{"formula": "second saddle point along the reaction path for Mo–O bond rupture by HF in water-solvated MoO2(OH)-OMoO2OH (cluster model for MoO3)", "case": "2 further explicit waters, etchant at 1 mol/L, a path on which the metal first binds the new group; at this point: Mo-O breaks and H transfer", "xc": "B3LYP-D4/C-PCM", "length of the Mo–O bond to the leaving group [Å]": 3.098, "imaginary-mode frequency ν_i (magnitude) [1/cm]": 110}